alpha-Cs3Sb2Cl9 [P321], at 8 GPa by LAK -> direction-averaged hole mass mh (harmonic mean) 0.778 m0
Zn₅S₃Se₂ [R3m] by DFT (LDA) -> direction-averaged hole mass mh (harmonic mean) 0.358 m0
CaNb2O6 [P42/mnm], -2.4% biaxial strain in the (001) plane by PW91 -> direction-averaged hole mass mh (harmonic mean) 2.278 m0
Li₂TaNbO₆ [R3̄] by DFT (LDA) -> direction-averaged hole mass mh (harmonic mean) 1.652 m0
LaYAl₂O₆ [I4̄2m] by DFT-PBEsol -> direction-averaged hole mass mh (harmonic mean) 1.075 m0
MgZn₃O₄ [Pm] by DFT-PBEsol -> direction-averaged hole mass mh (harmonic mean) 0.623 m0
NiCO3 [R-3c] by DFT-PBEsol (remark: doubtful) -> direction-averaged hole mass mh (harmonic mean) 3.061 m0
PbAl2HfO6 [P4/mmm], at 6 GPa by DFT-PBE -> direction-averaged hole mass mh (harmonic mean) 0.431 m0
Ga₄AlN₅ [I4̄m2], biaxial ε∥ = +1.5%, (100) plane by DFT-PBEsol -> direction-averaged hole mass mh (harmonic mean) 0.414 m0, strain energy Es 6.296 meV/atom, average in-plane stress (tensile positive) 5.871 GPa
GaBP2 [R3m] by PBE+D4 -> direction-averaged hole mass mh (harmonic mean) 0.263 m0, GH 83.62 GPa, isotropic Young's modulus in the Voigt–Reuss–Hill (VRH) scheme 199.5 GPa, c11 210.7 GPa, c12 45.08 GPa
Ag2TiWO6 [R3] by DFT-PBEsol (remark: doubtful) -> direction-averaged hole mass mh (harmonic mean) 1.804 m0
KBiHf₂O₆ [Amm2], biaxial ε∥ = +0.8%, (001) plane by DFT-PBE -> direction-averaged hole mass mh (harmonic mean) 1.832 m0, strain energy Es 1.505 meV/atom, average in-plane stress (tensile positive) 2.279 GPa